We ran HSE06 on r2SCAN geometries on Mn interstitial at the 90° Shockley partial dislocation in silicon (Fd-3m) (Burgers vector 1/6⟨112⟩, line along ⟨110⟩, glide plane (111), core structure: glide set, with the double-period reconstruction, one defect per 15.4 Å of line) (remark: not checked against measurements) and found that its thermodynamically stable defect charge state at the core, midgap Fermi level is 1 e, its lowest-formation-energy charge state in the bulk crystal, EF at midgap is 1 e, its Fermi level above the bulk VBM at which the defect at the core changes between charge states +2 and +1 is 0.43 eV, its (+2/+1) transition level above the bulk valence band maximum for the defect in bulk material is 0.40 eV and its (+1/0) transition level above the bulk valence band maximum for the defect in bulk material is 0.99 eV.
We ran r2SCAN+rVV10//rev-vdW-DF2 on solid Ru(C11H17)(C7H5F6) (C11H17 has SMILES CCc1c(C)c(C)[c-](C)c1C, C7H5F6 has SMILES C=C(C=C([CH2-])C(F)(F)F)C(F)(F)F) (molecular crystal structure, sp. gr. P21, primitive cell containing 2 f.u.) (remark: the same calculation in rev-vdW-DF2 missed its lab check on differences between like compounds; melting and decomposition are ignored) and found that its base-10 logarithm of the vapor pressure in Pa at 25 °C is -5.1, its base-10 logarithm of the vapor pressure in Pa at 75 °C is -2.1, its base-10 logarithm of the vapor pressure in Pa at 125 °C is 0.1, its base-10 logarithm of the vapor pressure in Pa at 175 °C is 1.9 and its subl. temp. (VP = 1 mmHg) is 457 K.
We ran rev-vdW-DF2 on the TiSi(210) slab with one Rh atom substituted at the Si site 0.7 Å below its Si/Ti-terminated surface (b < c < a setting) (remark: this method missed its lab check on pure metals) and found that its reaction energy ΔE for host + Rh(s) → Rh-substituted host + Si(s) is 0.70 eV and its seg. energy (ref. like site at depth 5.0 Å, negative favors this site) is -0.26 eV.
When the aqueous cleavage of the Al-O bond of AlCl2(H2O)-OAl(OH)2(H2O) (a cluster model of Al2O3) by F⁻ (3 further explicit waters, etchant at 1 mol/L, a path on which the metal first binds the new group) is calculated with r2SCAN-D4/SMD//B3LYP-D4 (remark: this method missed its lab check; the change with temperature is unreliable; the metal has fewer neighbors than in many solids, so may react far more easily than its film; the metal may hold too few waters; ωB97M-V's barriers on metals are below measured ones; forms with a further bridge, which can be much lower, were left out), the log10 of the Eyring rate constant per bond (s⁻¹) at 80 °C and 1 M etchant is 6.1.
We ran DFT (r2SCAN) on a free-standing [100] NW (diameter 0.94 nm) of AlCu₃ (Pmmn) (repeat unit Al₆Cu₁₈ (24 atoms), axes chosen so that a is shorter than b) and found that its mean relative bond-length change Δd/d0 on relaxing the ideal bulk-truncated structure is -1.2 % and its maximum transverse internuclear separation d_max in the wire is 7.8 angstrom.
We ran r2SCAN+rVV10 on interstitial B at the coincidence interface of Pnma NiSi(010) with two sheets of graphene (most stable interstitial site that displaces no host atom, one solute atom per 1.13 nm², matched at 4:21 surface cells, rotated by 12.6°, graphene strained by 2.4% and 1%) (remark: not checked against measurements; an idealized interface, with no sites tried inside the graphene) and found that its segregation energy, E_seg, with the solute at an interstitial site in bulk NiSi as reference (negative for attraction) is -1.83 eV.
When In-site W in indium nitride (charge +3, defect conc. 1E20 cm-3, w/o free-carrier scattering) is calculated with PBEsol (partly with r2SCAN force constants) + T-matrix and Boltzmann transport (remark: the same calculation in r2SCAN missed its lab check on dopants that give free carriers; the defect's scattering is probably a little low; from a small supercell, whose images affect the defect strongly; the host's gap nearly or wholly closes in this functional), the mean phonon relaxation rate due to defect scattering at 0.5 THz is 0.031 ns⁻¹, the mean phonon relaxation rate due to defect scattering at 1 THz is 0.54 ns⁻¹, the mean phonon relaxation rate due to defect scattering at 1.5 THz is 3.3 ns⁻¹, the mean phonon relaxation rate due to defect scattering at 2 THz is 13 ns⁻¹, the mean phonon relaxation rate due to defect scattering at 3 THz is 57 ns⁻¹ and the mean phonon relaxation rate due to defect scattering at 4 THz is 60 ns⁻¹.
We ran DFT (r2SCAN) on an O atom (bonded to 3 In and 1 Ga; 2.75 Å from the defect) at an O vacancy with one H 2.5 Å away (charge -1; as H on metal; the missing O was bonded to 3 In and 1 Ga; the metals nearest to the vacant site are Ga at 1.6 Å, In at 2.1 Å, In at 2.2 Å, In at 2.4 Å and In at 3.6 Å) in amorphous In-Ga-Zn oxide (In:Ga:Zn = 10:1:1) (remark: not checked against measurements; a learned potential made the glass; the structure isn't a minimum in HSE06; metals trap two of the electrons, and in HSE06 such forms are almost never as stable as charge +1; without the cell's charged background, about 0.2 eV higher per unit of positive charge; with the core hole its sign may differ) and found that its ΔEB(O 1s, initial state) with respect to the pristine-film O average is 0.22 eV and its O 1s BE shift (initial state only, same atom, defective minus pristine) is 0.16 eV.
When gaseous SnMe3(CH2SiMe3) (name: trimethyl(trimethylsilylmethyl)tin) is calculated with binary-encounter-Bethe (BEB) theory on G0W0 levels//ωB97X-D3(BJ) (remark: not checked against measurements), the total electron impact ionisation cross-section at 10 eV is 0.0978 Å², the total electron impact ionisation cross-section at 12 eV is 1.40 Å², the total electron impact ionisation cross-section at 15 eV is 4.68 Å², the total electron impact ionisation cross-section at 20 eV is 12.3 Å², the total electron impact ionisation cross-section at 30 eV is 22.4 Å² and the total electron impact ionisation cross-section at 50 eV is 29.7 Å².
We ran rev-vdW-DF2 on the surface reaction RuCl₂(CO)₃(ads) + Al(ads) → RuCl(CO)₃(ads) + AlCl(ads) on Al/Ru-terminated RuAl(110) (remark: this method missed its lab check) and found that its activation energy Ea (reference: reactants adsorbed separately) is 0.44 eV.
We ran PBEsol on r2SCAN+rVV10 geometries on a short-circuited IrO₂(100)/Hf₀.₅Zr₀.₅O₂(001)/IrO₂(100) capacitor with a polar Pca2_1 film and O-terminated electrodes (10 cation planes thick, ordered alloy, rutile IrO2 strained to fit the film, abrupt single-domain model, polarization counted from cubic fluorite) (remark: not checked against measurements; the film became distorted at an interface) and found that its out-of-plane electric field in the film (negative when opposite to the polarization) is -8.3 MV/cm.
We ran RPBE on r2SCAN geometries on Na diffusion by exchange with a vacancy in zirconium diboride (P6/mmm) (substitutional on the Zr site, paired with a Zr vacancy, chemical potentials limited by the elemental phases or spontaneous vacancy formation, competing compounds neglected) (remark: the same calculation in r2SCAN missed its lab check; may not be converged with the cell's size; a lower, disordered structure isn't counted; diffusion in real samples may be far faster) and found that its activation energy of diffusion with equilibrium vacancies, Zr-rich is 10.23 eV and its activation energy of diffusion with equilibrium vacancies, B-rich is 7.25 eV.
We ran r2SCAN+rVV10 on a single boron atom on the (110) face of niobium (remark: this method missed its lab check on barriers; the adatom is metastable, as it's lower once it enters or rearranges the surface; it may sink or react before it hops) and found that its lowest hopping diffusion barrier is 1.176 eV.
When the first intermediate in the aqueous cleavage of the Ti-O bond of Ti(OSiH3)2(OH)-OSiH3 (a cluster model of a silicate of Ti) by H3PO4 (3 further explicit waters, etchant at 1 mol/L, a path on which the metal first binds the new group; at this point: with the bond whole and a new group other than water on the metal) is calculated with B3LYP-D4/C-PCM, the Ti-O bond distance (bond to the leaving group) is 1.830 angstrom.
We ran DFT (r2SCAN) on a Zn atom (bonded to 4 O; 2.14 Å from the defect) at interstitial H (charge -1; as a hydroxyl; nearest metals Zn at 2.1 Å, Zn at 2.4 Å, In at 2.7 Å, In at 2.8 Å and In at 2.9 Å) in In-Zn-O in the amorphous phase (In:Zn at. ratio 2:1) (remark: such values missed their lab check; a learned potential made the glass; it may ionize in a larger cell; metals trap two of the electrons, and in HSE06 such forms are almost never as stable as charge +1) and found that its nuclear quadrupole coupling constant C_Q of ⁶⁷Zn is 36.3 MHz and its electric-field-gradient (EFG) asymmetry η is 0.65.
When a Ga dangling bond back-bonded to three N atoms near the interface of SiO₂ on the polar faces of Al₀.₂₅Ga₀.₇₅N (0.6 Å into the Al0.25Ga0.75N from interface 1, the metal face, (0001), of Al0.25Ga0.75N against SiO2, total charge 0, reaction: Ga-H → bare Ga + H on a nearby anion) is calculated with r2SCAN + harmonic transition-state theory (remark: one path at one site in one model; only H's modes are counted, with one too many at the saddle; no tunnelling; not checked against measurements), the forward-rate isotope ratio, H over D, at T = 125 °C is 1.3 and the forward-rate isotope ratio, H over D, at T = 400 °C is 1.2.